Computed values

Crystal, System, Functional, Remark, E_ads for reactive adsorption from the gas phase (negative if exothermic) [eV]
acetic acid adsorbed on bare rutile TiO2(110), "coverage 0.87 per nm², reacted: split into C2H3O2 (on Ti) and H (on O), 1 O-H bond opened", r2SCAN+rVV10, depends on the slab's thickness; other products may be lower, -2.32